Simulation summary

We ran r2SCAN+rVV10 on the band of the Si-O stretch of O bonded to Hf and Si (mixed with the Hf-O stretch of O bonded to Hf and Si; one mode per cell) at the reacting site before the step O-HfCl3* + H2O → O-HfCl2(OH)* + HCl (earlier: HfCl4 binds at O-H and loses Cl as HCl) on α-cristobalite SiO2(101) with 4.9 single silanols per nm² (1.6 nm² cell) and found that its mean length of the stretching bonds is 1.620 Å, its Cartesian force constant between the bond's two atoms (along the bond) is 23.5 eV/Å² and its share of the named motion in the band is 54 %.
When the band of the Si-H stretch of SiH bonded to three Si (one mode per cell) at the reacting site before the step Si-H* + SiMe3(NMe2) → Si-SiMe3* + HNMe2 on H-passivated Si(100)-2×1 surface made up of H–Si–Si–H dimers (A$_{cell}$ = 1.2 nm²) is calculated with PBEsol, the mean length of the stretching bonds is 1.506 Å.